Task: estimate the r²SCAN result for intermetallic Sr₂AuZn (space group #11) (constrained to the Sr₂RhZn lattice).
Answer: density of states within about 0.2 eV of the Fermi level 0.628 states/eV per atom